| formula | symmetry | system | method | ¹³C Fermi contact term a [MHz] | anisotropic ¹³C HFC A_aniso (A∥ = A_iso + 2A_aniso) [MHz] | local spin population from Voronoi analysis [electrons] |
|---|---|---|---|---|---|---|
| 4H-SiC | P63mc | Pd on Si's site, 4H polytype, charge -1, spin 3/2, on the hexagonal site of Si, about C3v symmetry, nucleus: C with 4 Si at 1.87 to 1.89 Å, 4.77 Å from the atom with the most spin, mean of 6 alike | DD-PBE0 on HSE06 geometries | 5.09 | 1.16 | 0.029 |